First-principles data

tetragonal (P42/nmc) Hf0.5Zr0.5O2 with Y on 3.12% of the cation sites and P on 3.12% of the cation sites, stress-free, one quasi-random Hf15Zr15YPO64 cell
functional: r2SCAN+rVV10
Z*(Y), mean: 3.97 e
Z*(Hf), mean: 5.32 e
Z*(Zr), mean: 5.37 e
Z*(P), mean: 4.08 e
Z*(O), mean: -2.63 e

polar orthorhombic (Pca21) HfO2 with Y on 12.5% of the cation sites and compensating vacancies on 3.12% of the O sites, (001) film at +2% biaxial strain, one quasi-random Hf28Y4O62 cell
functional: r2SCAN+rVV10
Z*(Y), mean: 3.93 e
Z*(Hf), mean: 5.12 e
Z*(O), mean: -2.57 e

ZrO2 in the tetragonal P42/nmc phase with 6.25% yttrium and 3.12% molybdenum substitution on the cation sublattice, fully relaxed, single Zr29Y2MoO64 SQS
functional: r2SCAN+rVV10
Z*(Y), mean: 4.03 e
Z*(Zr), mean: 5.46 e
Z*(Mo), mean: 5.79 e
Z*(O), mean: -2.69 e

Y-doped m-ZrO2 (P21/c), 12.5 cat% Y, with 3.12% compensating O vacancies, lattice-matched to the polar phase's (001) plane under 0% biaxial strain, own minimum-energy orientation, cation disorder from a single Zr28Y4O62 SQS
functional: r2SCAN+rVV10
Z*(Y), mean: 3.95 e
Z*(Zr), mean: 5.22 e
Z*(O), mean: -2.61 e